Calculated properties

Ba3 Bi4 Li4 [C2/m], point defect Ba_i^{×}, 33 atoms per supercell, pure elements as reference by r2SCAN -> formation energy E_f 0.7 eV
Al1 As4 Ga1 In2 [I-42m], point defect In_i^{×}, 40 atoms per supercell, pure elements as reference by r²SCAN+D3(BJ) (remark: doubtful: it includes the strain energy of another functional's geometry) -> formation energy E_f 2.6 eV
In2GaAs3 [P21], neutral Ga-on-In antisite (site 1 of 2), 24-atom cell, from the pure elements by AM05 (remark: doubtful: it includes the strain energy of another functional's geometry) -> formation energy E_f -0.1 eV
Li1 Ni2 P2 [I4/mmm], point defect V_Ni^{×}, 25 atoms per supercell, pure elements as reference by MS-PBEl (remark: doubtful: it includes the strain energy of another functional's geometry) -> formation energy E_f 1.2 eV
Ga6 Hf1 Sc1 [P4/mmm], point defect V_Ga^{×} (next to 8 Ga and 4 Hf), 32 atoms per supercell, pure elements as reference by PBEsol (remark: doubtful) -> formation energy E_f 0.7 eV
In4 Pd2 Sc3 [P-6], point defect Sc_In^{×} (9-fold site), 27 atoms per supercell, pure elements as reference by LAK (remark: doubtful: it includes the strain energy of another functional's geometry) -> formation energy E_f 1.5 eV
CaY2AlO [P4/mmm], neutral Ca vacancy, 30-atom cell, from the pure elements by SevenNet-0 (machine-learned potential) -> formation energy E_f 0.9 eV
C1 Ge2 Si13 [Cm], point defect V_Si^{×} (site 10 of 13), 32 atoms per supercell, pure elements as reference by PBEsol (remark: doubtful: a label or description may not fit the structure that was computed) -> formation energy E_f 2.5 eV
ScOF [Fddd], neutral O vacancy, 48-atom cell, from the pure elements by r2SCAN -> formation energy E_f 7.0 eV
Ag1 Au5 Ga1 [P4/mmm], point defect Ga_Ag^{×}, 28 atoms per supercell, pure elements as reference by r²SCAN+SOC (remark: doubtful: it includes the strain energy of another functional's geometry) -> formation energy E_f 0.1 eV
Cd2 Pb2 S1 Se3 [P1], point defect V_Cd^{×} (next to 2 S and 2 Se), 32 atoms per supercell, pure elements as reference by r²SCAN+rVV10 (remark: doubtful: it includes the strain energy of another functional's geometry) -> formation energy E_f 3.4 eV
InGa3Al2Sb6 [C2], neutral Ga vacancy (site 2 of 3), 36-atom cell, from the pure elements by r²SCAN+D3(BJ) -> formation energy E_f 2.6 eV